DFT results

MgCd2SnO4 [Amm2, orthorhombic] by HSE06+D3(BJ) (remark: doubtful: a label or description may not fit the structure that was computed) → calculated largest eigenvalue gap in the neighborhood of the Fermi level 1.260 eV
Y3As2Bi [P-3m1], (10-10) surface, 14.3 Å film by r2SCAN meta-GGA → work function φ 3.9 eV